C on Si's site near the interface of SiO2 on the polar faces of 4H-SiC, 1.7 Å into the amorphous SiO2 from interface 1, the Si face, (0001), of 4H-SiC against SiO2, at a site bonded to 4 O / TASK (remark: one site in one model; shallow levels aren't counted) / stable charge state across the 4H-SiC band gap: 0.00 e